Computed values

Formula & Space group & System & Method & Remark & Isotropic ²⁹Si hyperfine parameter A$_{iso}$ [MHz] & ²⁹Si dipolar hyperfine coupling T (A∥ = a$_{iso}$ + 2T) [MHz] \\
\hline
diamond cubic Si & Fd-3m & Zn on Si's site next to interstitial Co, charge 0, spin 1/2, about Cs symmetry, nucleus: Si with 4 Si at 2.36 to 2.39 Å and 1 Co at 2.81 Å, 2.81 Å from the atom with the most spin, mean of 2 alike & r2SCAN on HSE06 geometries & the ground state is unsure; may be spin-contaminated; the isotropic part lacks core polarization & -20.7 & 2.46 \\
4H-SiC & P63mc & B on C's site next to Cl on C's site, 4H polytype, charge -1, spin 1/2, on the hexagonal site of C and the quasi-cubic site of C, about C1 symmetry, nucleus: Si with 3 C at 1.83 to 1.84 Å, 1 Cl at 2.45 Å and 3 Si at 2.64 to 2.65 Å, with the most spin & r2SCAN on HSE06 geometries & the isotropic part lacks core polarization & -154 & -43.6 \\
β-Si3N4 & P63/m & Ge on Si's site next to Si on N's site, charge +2, spin 1/2, on the N site with 3 Si at a mean 1.74 Å, about Cs symmetry, nucleus: Si with 3 N at 1.72 to 1.75 Å, 2.5 Å from the atom with the most spin, mean of 2 alike & PBEsol on HSE06 geometries & the isotropic part lacks core polarization & -202 & -18.9 \\